free pair of neutral niobium and hafnium atoms, lowest state found, E(AB) − E(A) − E(B) by scalar-relativistic Hartree-Fock (remark: not checked against measurements; lacks spin-orbit coupling, which matters here) => interatomic potential at 1.8 Å 5.323 eV, interatomic potential at 2 Å 2.352 eV, interatomic potential at 2.2 Å 1.200 eV
free pair of neutral potassium and iridium atoms, lowest state found, E(AB) − E(A) − E(B) by scalar-relativistic LDA (remark: not checked against measurements) => interatomic potential at 0.7 Å 634.5 eV, interatomic potential at 0.8 Å 373.4 eV, interatomic potential at 0.9 Å 222.7 eV
free pair of neutral carbon and potassium atoms, lowest state found, E(AB) − E(A) − E(B) by scalar-relativistic MP2 (remark: not checked against measurements) => interatomic potential at 1.4 Å 5.339 eV, interatomic potential at 1.5 Å 3.773 eV, interatomic potential at 1.6 Å 2.621 eV, interatomic potential at 1.8 Å 0.639 eV, interatomic potential at 2 Å -0.979 eV, interatomic potential at 2.2 Å -1.778 eV
an isolated pair of neutral Kr and Tc atoms, lowest electronic state found, relative to the separate atoms by scalar-relativistic PBE0 (remark: not checked against measurements) => interatomic potential at 0.3 Å 9574.6 eV, interatomic potential at 0.35 Å 6400.9 eV, interatomic potential at 0.4 Å 4504.1 eV, interatomic potential at 0.45 Å 3254.7 eV, interatomic potential at 0.5 Å 2320.2 eV, interatomic potential at 0.6 Å 1262.4 eV
free pair of neutral lithium and thallium atoms, lowest state found, E(AB) − E(A) − E(B) by scalar-relativistic PBE0 (remark: not checked against measurements; lacks spin-orbit coupling, which matters here) => interatomic potential at 0.7 Å 150.4 eV, interatomic potential at 0.8 Å 95.69 eV, interatomic potential at 0.9 Å 61.70 eV, interatomic potential at 1 Å 40.38 eV, interatomic potential at 1.1 Å 26.91 eV, interatomic potential at 1.2 Å 18.23 eV
free pair of neutral sulfur and gold atoms, lowest state found, E(AB) − E(A) − E(B) by scalar-relativistic Hartree-Fock (remark: not checked against measurements) => interatomic potential at 0.3 Å 7422.8 eV, interatomic potential at 0.35 Å 4993.0 eV, interatomic potential at 0.4 Å 3469.2 eV, interatomic potential at 0.45 Å 2458.5 eV, interatomic potential at 0.5 Å 1779.5 eV, interatomic potential at 0.6 Å 996.6 eV
an isolated pair of neutral He and La atoms, lowest electronic state found, relative to the separate atoms by scalar-relativistic r2SCAN (remark: not checked against measurements; r2SCAN's free La atom has a configuration that isn't the lowest in CCSD(T)) => interatomic potential at 2 Å 0.667 eV, interatomic potential at 2.2 Å 0.340 eV, interatomic potential at 2.4 Å 0.205 eV, interatomic potential at 2.6 Å 0.136 eV, interatomic potential at 2.8 Å 0.101 eV, interatomic potential at 3 Å 0.078 eV
free pair of neutral titanium and tungsten atoms, lowest state found, E(AB) − E(A) − E(B) by scalar-relativistic MP2 (remark: not checked against measurements; lacks spin-orbit coupling, which matters here; far from CCSD(T), as second order isn't enough) => interatomic potential at 1.2 Å 38.70 eV, interatomic potential at 1.3 Å 19.55 eV, interatomic potential at 1.4 Å 7.828 eV, interatomic potential at 1.5 Å 0.929 eV